crystal; symmetry; system; method; density of states within about 0.4 eV of the Fermi level [states/eV per atom]
Y2Ni4SnGe3; P-4m2; neutral Ge interstitial, 30-atom cell; rVV10; 0.539
AuAl; I4/mcm; Zn substituting for Al, 1 in 16; DFT (PBEsol); 0.282
tetragonal Mo14WTa; P4/mmm, no. 123; -; HISS; 0.369
Zr10Si7; P-31m; Hf substituting for Zr (site 1 of 3), 1 in 30; r2SCAN meta-GGA; 0.564